Simulation summary

Formula  Symmetry  Case  Method  Remark  Result
Na2PdH2  I4/mmm  r2SCAN structure  r²SCAN  -  (ρ₀λ)_a, constant mean free path 58.0 ×10⁻¹⁶ Ω m²; c-axis ρ₀λ figure of merit in the constant-mean-free-path approximation 654 ×10⁻¹⁶ Ω m²; resistivity-mean free path product ρλ in the constant-λ approximation (from the orientationally averaged conductivity) 83.2 ×10⁻¹⁶ Ω m²
Lu2Au2In  P4/mbm  r2SCAN structure  GGA-PBEsol  -  (ρ₀λ)_a, constant mean free path 25.1 ×10⁻¹⁶ Ω m²; c-axis ρ₀λ figure of merit in the constant-mean-free-path approximation 9.04 ×10⁻¹⁶ Ω m²; resistivity-mean free path product ρλ in the constant-λ approximation (from the orientationally averaged conductivity) 15.8 ×10⁻¹⁶ Ω m²
δ-TaN  Fm-3m  r2SCAN structure  GGA-PBEsol  the lattice has imaginary phonons at 295 K in one or more functionals  product of bulk resistivity and electron mean free path, ρ₀λ, for constant mean free path 4.63 ×10⁻¹⁶ Ω m²
SrIn3  P63/mmc  r2SCAN structure  GGA-PBEsol  -  (ρ₀λ)_a, constant mean free path 16.9 ×10⁻¹⁶ Ω m²; c-axis ρ₀λ figure of merit in the constant-mean-free-path approximation 10.1 ×10⁻¹⁶ Ω m²; resistivity-mean free path product ρλ in the constant-λ approximation (from the orientationally averaged conductivity) 13.8 ×10⁻¹⁶ Ω m²